Calculated properties

Q: What does PBEsol ΔSCF on r²SCAN+rVV10 geometries give for a C atom (in a molecule with no bond to the surface; bonded to 3 C and Pt) of intact adsorbed Pt(MeCp)Me3 on amorphous Al2O3 with 7.2 OH per nm² (coverage 0.90 per nm²) (remark: its lab check passed, but had no case like this; one small patch, and a learned potential made the glass; the surface is metastable, as it has a lower form)?
A: The C 1s core ionization energy (relative to the vacuum level of the surface with no adsorbate, calibrated using one experimental peak) is 289.87 eV.